DFT results

Q: What does HSE06-D3(BJ)//r2SCAN+rVV10 give for the etch step (*O)Si(OH)3 + H2O(g) → *OH + Si(OH)4(g) (H2O breaking the last Si-O back bond; once the site has reacted with 2 H2O) on α-cristobalite SiO2(101) at 4.9 NH2/nm² (1.63 nm² slab model) (remark: r2SCAN+rVV10 missed its lab check on barriers; a lower path may exist; the surface is metastable, as it has a lower form)?
A: The intrinsic activation barrier (referenced to the adsorbed reactants) is 1.78 eV, the E_TS (relative to separated reactants) is 1.12 eV and the reverse activation energy relative to the adsorbed products is 1.74 eV.

Task: estimate the r2SCAN+rVV10 result for the etch step (*Si)2(*SiH)Si• + CH3F(g) → (*Si)2(*SiH)SiF + CH3(g) (the dangling bond taking F from CH3F) on H/Si(100)-(2×1) with H-Si-Si-H dimers (1.18 nm² slab model) (remark: this method missed its lab check on barriers; semilocal DFT tends to lower or remove radicals' barriers).
Answer: intrinsic activation barrier (referenced to the adsorbed reactants) 0.80 eV, E_TS (relative to separated reactants) 0.57 eV, reverse activation energy relative to the adsorbed products 1.72 eV and effective activation energy E_a,eff (largest rise from any state to any subsequent state, desorption included) 0.80 eV

Q: What does r2SCAN+rVV10 give for the etch step (*Ge)2Ge(OH)2 + H2O(g) + NH3(g) → (*Ge)Ge(OH)3 + *GeH + NH3(g) (H2O breaking the Ge-Ge back bond, with NH3 as the proton's relay; once the site has reacted with 1 H2O) on H/Ge(100)-(2×1) with H-Ge-Ge-H dimers (1.28 nm² slab model) (remark: this method missed its lab check on barriers; a barrierless path may exist; a higher saddle may lie on the way; the saddle covers only a later part of the step)?
A: The intrinsic activation barrier (referenced to the adsorbed reactants) is 1.59 eV and the E_TS (relative to separated reactants) is 0.55 eV.